First-principles data

According to r²SCAN, Ag3Au7Zn2 intermetallic in P2/m has a cell volume per atom of 18 Å³/atom.